Simulation summary

Formula	System	Theory	Remark	Result
the gas-phase reaction AlCl3(OH2) → AlCl3 + H2O	-	a collision-limit estimate on ωB97M-V//PBE0-D3(BJ)	not checked against measurements	upper-bound log10 k(p→∞) at 200 °C, with k in s⁻¹ 4.4; upper-bound log10 k(p→∞) at 300 °C, with k in s⁻¹ 6.5; upper-bound log10 k(p→∞) at 400 °C, with k in s⁻¹ 7.9
gas-phase reaction WCl2(NH2)4 → WCl2(NH2)3 + NH2	-	a collision-limit estimate on PBE0-D3(BJ)	not checked against measurements	upper-bound log10 k(p→∞) at 200 °C, with k in s⁻¹ -2.3; upper-bound log10 k(p→∞) at 300 °C, with k in s⁻¹ 1.3; upper-bound log10 k(p→∞) at 400 °C, with k in s⁻¹ 3.8
gas-phase reaction Pd(dmp)2 → Pd(dmp) + dmp	dmp: 3-dimethylaminopropyl	a collision-limit estimate on CCSD(T)//PBE0-D3(BJ)	not checked against measurements	upper-bound log10 k(p→∞) at 200 °C, with k in s⁻¹ -17.4; upper-bound log10 k(p→∞) at 300 °C, with k in s⁻¹ -10.4; upper-bound log10 k(p→∞) at 400 °C, with k in s⁻¹ -5.4
gas-phase reaction TiCl4(SMe2) → TiCl4 + Me2S	-	a collision-limit estimate on ωB97M(2)//PBE0-D3(BJ)	not checked against measurements	upper-bound log10 k(p→∞) at 200 °C, with k in s⁻¹ 12.3
gas-phase reaction InBr3(PH3) → InBr3 + PH3	-	a collision-limit estimate on r2SCAN-D4//PBE0-D3(BJ)	not checked against measurements	upper-bound log10 k(p→∞) at 200 °C, with k in s⁻¹ 10.0; upper-bound log10 k(p→∞) at 300 °C, with k in s⁻¹ 11.3; upper-bound log10 k(p→∞) at 400 °C, with k in s⁻¹ 12.1
gas-phase reaction AuCl(C2Me2) → AuCl + butyne	C2Me2: 2-butyne, butyne: 2-butyne	a collision-limit estimate on ωB97M(2)//PBE0-D3(BJ)	not checked against measurements	upper-bound log10 k(p→∞) at 200 °C, with k in s⁻¹ -4.9; upper-bound log10 k(p→∞) at 300 °C, with k in s⁻¹ -1.0; upper-bound log10 k(p→∞) at 400 °C, with k in s⁻¹ 1.7
the gas-phase reaction Hf(NMe2)3(NSi2H6) → Hf(NMe2)3 + NSi2H6	NSi2H6: disilylamido	a collision-limit estimate on ωB97M(2)//PBE0-D3(BJ)	not checked against measurements	upper-bound log10 k(p→∞) at 200 °C, with k in s⁻¹ -35.5; upper-bound log10 k(p→∞) at 300 °C, with k in s⁻¹ -25.9; upper-bound log10 k(p→∞) at 400 °C, with k in s⁻¹ -19.1
gas-phase reaction SnCl3(NC4H8) → SnCl3 + NC4H8	NC4H8: pyrrolidino	a collision-limit estimate on ωB97M(2)//PBE0-D3(BJ)	not checked against measurements	upper-bound log10 k(p→∞) at 200 °C, with k in s⁻¹ -8.5; upper-bound log10 k(p→∞) at 300 °C, with k in s⁻¹ -3.5; upper-bound log10 k(p→∞) at 400 °C, with k in s⁻¹ 0.0
gas-phase reaction GaH2(NEtMe) → GaH2 + NEtMe	-	a collision-limit estimate on ωB97M(2)//PBE0-D3(BJ)	not checked against measurements	upper-bound log10 k(p→∞) at 200 °C, with k in s⁻¹ -19.2; upper-bound log10 k(p→∞) at 300 °C, with k in s⁻¹ -12.6; upper-bound log10 k(p→∞) at 400 °C, with k in s⁻¹ -8.0
gas-phase reaction ZnCl(NEt2) → Zn(NEt2) + Cl	-	a collision-limit estimate on CCSD(T)//PBE0-D3(BJ)	not checked against measurements	upper-bound log10 k(p→∞) at 200 °C, with k in s⁻¹ -33.2; upper-bound log10 k(p→∞) at 300 °C, with k in s⁻¹ -24.4; upper-bound log10 k(p→∞) at 400 °C, with k in s⁻¹ -18.2
gas-phase reaction Ga(OEt)3 → Ga(OEt)2 + OEt	-	a collision-limit estimate on r2SCAN-D4//PBE0-D3(BJ)	not checked against measurements	upper-bound log10 k(p→∞) at 200 °C, with k in s⁻¹ -16.5; upper-bound log10 k(p→∞) at 300 °C, with k in s⁻¹ -10.0; upper-bound log10 k(p→∞) at 400 °C, with k in s⁻¹ -5.4
gas-phase reaction TeH(SiMe3) → TeH + SiMe3	-	a collision-limit estimate on r2SCAN-D4//PBE0-D3(BJ)	not checked against measurements; spin-orbit coupling is treated only roughly	upper-bound log10 k(p→∞) at 200 °C, with k in s⁻¹ -12.6; upper-bound log10 k(p→∞) at 300 °C, with k in s⁻¹ -7.4; upper-bound log10 k(p→∞) at 400 °C, with k in s⁻¹ -3.8
gas-phase reaction SeCl(SMe) → SeCl + SMe	-	a collision-limit estimate on r2SCAN-D4//PBE0-D3(BJ)	not checked against measurements	upper-bound log10 k(p→∞) at 200 °C, with k in s⁻¹ -9.3; upper-bound log10 k(p→∞) at 300 °C, with k in s⁻¹ -4.6; upper-bound log10 k(p→∞) at 400 °C, with k in s⁻¹ -1.4
gas-phase reaction AlH2Me → AlH2 + Me	-	a collision-limit estimate on ωB97M-V//PBE0-D3(BJ)	not checked against measurements	upper-bound log10 k(p→∞) at 200 °C, with k in s⁻¹ -21.3; upper-bound log10 k(p→∞) at 300 °C, with k in s⁻¹ -14.5; upper-bound log10 k(p→∞) at 400 °C, with k in s⁻¹ -9.7
the gas-phase reaction ReCp(CO)2(PMe3) → ReCp(CO)2 + PMe3	-	a collision-limit estimate on ωB97M-V//PBE0-D3(BJ)	not checked against measurements	upper-bound log10 k(p→∞) at 200 °C, with k in s⁻¹ -12.7; upper-bound log10 k(p→∞) at 300 °C, with k in s⁻¹ -7.1; upper-bound log10 k(p→∞) at 400 °C, with k in s⁻¹ -3.2
gas-phase reaction InCl2(iPr-amd) → InCl2 + iPr-amd	iPr-amd: N,N'-diisopropylacetamidinato	a collision-limit estimate on r2SCAN-D4//PBE0-D3(BJ)	not checked against measurements	upper-bound log10 k(p→∞) at 200 °C, with k in s⁻¹ -16.1; upper-bound log10 k(p→∞) at 300 °C, with k in s⁻¹ -9.7; upper-bound log10 k(p→∞) at 400 °C, with k in s⁻¹ -5.2